First-principles data

According to r2SCAN, Pb<sub>Mg</sub> in MgO (magnesium monoxide) (spin-polarized, total moment 0 μB at charge state +2 and 1 μB at charge state +1) (remark: this method missed its lab check) has a transition level above valence band (+2/+1) of 2.10 eV and a transition level below conduction band (+2/+1) of 3.59 eV.
At the RPBE//rev-vdW-DF2 level, the splitting of surface-bound HCHO into surface-bound CH<sub>2</sub> and one oxygen adatom on iridium (111) precovered with methylcyclopentadienyl at an areal density of 1.9 nm⁻² (slab area 1.61 × 10⁻¹⁴ cm² per cell) shows an activation barrier from the adsorbed reactant of 1.09 eV.
At the HSE06 level, polar orthorhombic (Pca21) ZrO2 with Tm on 6.25% of the cation sites and compensating vacancies on 1.56% of the O sites (stress-free, one quasi-random Zr30Tm2O63 cell) (remark: not checked against measurements) shows a Hill bulk modulus of 204 GPa and a Hill shear modulus of 100 GPa.
According to PBEsol on HSE06 geometries, Ni<sub>Zr</sub> in baddeleyite (zirconium(IV) oxide) (charge -2, spin 1, about C1 symmetry, nucleus: O with 2 Zr at 1.97 to 2.09 Å and 1 Ni at 1.98 Å, 1.98 Å from the atom with the most spin) has an isotropic ¹⁷O hyperfine coupling a of -24.9 MHz, an axial ¹⁷O hyperfine coupling b (A∥ = a + 2b) of -6.63 MHz, a quadrupole coupling eQVzz/h of ¹⁷O of -1.53 MHz and a net spin on the atom (in its Voronoi cell) of 0.075 electrons.
According to HSE06-D3(BJ)//r2SCAN+rVV10, the etch step (*Ge)3GeI + I2(g) → (*Ge)2GeI2 + *GeI (I2 breaking the Ge-Ge back bond) on Ge(111):H with one H per top Ge (periodic surface cell, 1.25 nm² in area) (remark: not checked against measurements; a ligand bridges two atoms, which the equation doesn't show; other bonds change too) has a reaction energy (from the separated reactants to the product) of 1.20 eV.
At the r2SCAN ΔSCF on r2SCAN+rVV10 geometries level, an O atom (bonded to C and Si; O-C 1.47 Å, O-Si 1.66 Å) of intact adsorbed Si(OEt)4 on bare Al(111) surface (at a coverage of 0.91/nm²) (remark: not checked against measurements; the hole is probably overscreened in this small cell) shows a core-level O 1s binding-energy shift (relative to O bonded to C and Si in gaseous Si(OEt)4, after adding the adsorbate-free surface's work function) of 0.10 eV and a final-state (screening) part of the O 1s shift (relative to O bonded to C and Si in gaseous Si(OEt)4, after adding the adsorbate-free surface's work function) of -2.31 eV.
According to HSE06 ΔSCF on r2SCAN+rVV10 geometries, an Al atom (bonded to 3 O, and to O of the surface) of intact adsorbed Al(OiPr)3 on hydroxylated α-Al<sub>2</sub>O<sub>3</sub>(0001) slab carrying 15.3 bridging OH groups per square nanometer of surface (at a coverage of 0.73/nm²) (remark: its lab check passed, but had no case like this; its calibration, in a metal, may not carry over) has a core-level Al 2p3/2 binding energy (from the vacuum level of the adsorbate-free surface, calibrated to one measured line) of 78.18 eV.
At the PBEsol on r2SCAN geometries level, Ca on Al's site in NiAl (space group Pm-3m) (rich limits set by the pure elements or spontaneous vacancies, ignoring other compounds) (remark: not checked against measurements) shows a solution energy (Ni-rich, Ca from bulk Ca) of 1.31 eV and a solution energy (Al-rich, Ca from bulk Ca) of 2.43 eV.
According to r2SCAN on HSE06 geometries, Sn<sub>La</sub> in hexagonal lanthanum sesquioxide (space group P-3m1) (charge -2, spin 1/2, about C1 symmetry, nucleus: O with 4 La at 2.34 to 2.58 Å, 3.46 Å from the atom with the most spin) (remark: this charge is never the stable one; in a test radical the isotropic part was over 25% off the all-electron value) has an isotropic ¹⁷O hyperfine coupling a of -12.4 MHz and an axial ¹⁷O hyperfine coupling b (A∥ = a + 2b) of -4.48 MHz.
According to r2SCAN+rVV10//rev-vdW-DF2, the reaction Ir(C2H4)2(Cp)* → Ir(cyclo[CCHCHCHCH])(C2H4)2* + H* on Si-terminated IrSi(011) (axes b < a < c) (remark: the same calculation in rev-vdW-DF2 missed its lab check; the barrier may be far too high, as the path may not begin at the reactant's lowest pose) has an activation barrier from the adsorbed reactant of 1.40 eV.
At the r2SCAN+rVV10 level, the band of the antisymmetric Mo-Cl stretch of Cl bonded to Mo (one mode per cell) at the reacting site after the step MoO2Cl2 → MoOCl2* + O* on bare Pt(111) (1.1 nm² cell) (remark: the product may have lower forms) shows a mean length of the stretching bonds of 2.275 Å and a Cartesian force constant between the bond's two atoms (along the bond) of 11.7 eV/Å².
At the harmonic transition-state theory on r2SCAN+rVV10//rev-vdW-DF2 level, the reaction Si3H8* → SiH3SiHSiH3* + H* on Si-terminated NiSi2(111) precovered with 15.6 Ni per nm² (1.15 nm² cell) (remark: the same calculation in rev-vdW-DF2 missed its lab check on clean surfaces' barriers; the barrier may be far too high, as the path may not begin at the reactant's lowest pose) shows a log10 of the reaction probability per collision from the gas (300 °C) of 0.0.